{"compound": "Li2CaAg2P2", "space_group": "R-3m", "method": "r²SCAN", "density of electronic states g(E) within roughly 0.2 eV on either side of the Fermi level [states/eV per atom]": 0.068}